First-principles data

compound & space group & system & functional & result & experimental value \\
\hline
Zr2TiSn & P4/mmm & - & DFT-PBEsol & ΔE$_{f}$ -0.4 eV/atom & - \\
Cd$_{2}$Hg$_{2}$Mg$_{2}$S$_{5}$Te & C2, monoclinic & uniaxial [010] strain of -3% & DFT-PBEsol & strain energy per atom 1.543 meV atom⁻¹; uniaxial normal stress (compression negative) -0.607 GPa & - \\
Ca$_{2}$NiRuZn & Cm, monoclinic & - & DFT (LDA) & theoretical E$_{gap}$ 0.0 eV & - \\
ClF$_{6}$K & R-3, rhombohedral & - & DFT-PBEsol & bulk elastic modulus 13 GPa & - \\
CHf$_{2}$N$_{3}$Nb$_{2}$ & Pmmm, orthorhombic & - & OFR2 & D(E) averaged from about 0.2 eV below to about 0.2 eV above E$_{F}$ 0.378 states/eV per atom & - \\
lanthanum sesquioxide & R-3c, rhombohedral & - & SCAN+rVV10 & theoretical lowest direct bandgap 4.431 eV & La2O3 (C-form, Ia-3): optical gap = 5.6 eV (film, onset of strong absorption, UV absorption edge) \\
ordered Ba$_{0.5}$Sr$_{0.5}$I$_{2}$ & R-3m, rhombohedral & - & DFT-HSE06 & theoretical E$_{gap}$ 4.3 eV & - \\
CHf$_{3}$N$_{3}$Ti & Immm, orthorhombic & - & DFT-PBEsol & bulk elastic modulus 274 GPa & - \\